Calculated properties

Formula	Space group	Method	Shear modulus [GPa]	Young's modulus (Y) [GPa]	Poisson coefficient	Calculated density [g/cc]	Bulk modulus under hydrostatic loading [GPa]	Universal elastic anisotropy index
Mo2Rh3Ir3	Amm2	r²SCAN	173	442	0.28	15.8	331	0.08
La$_6$InBi$_2$Te$_3$	C2/m	r2SCAN+rVV10	27.9	71.3	0.28	6.90	53.7	2.6
La$_2$RuGa$_2$	C2/m	r²SCAN	26.6	70.5	0.32	7.40	66.1	1.0
Zn2V4O9	P-1	r2SCAN+U	80.2	213	0.33	5.26	202	0.16
Ba2PdAu3Ga4	P-4m2	r²SCAN	19.4	53.3	0.37	9.27	69.4	1.1
La$_2$Ni$_7$Al$_{12}$	P$\bar{6}$	r²SCAN	53.4	139	0.30	5.22	119	0.50
HfMoP	P-62m	r²SCAN	128	321	0.25	10.8	216	0.06
TiVP$_2$	P$\bar{3}$m1	r²SCAN	89.6	217	0.21	4.41	121	1.3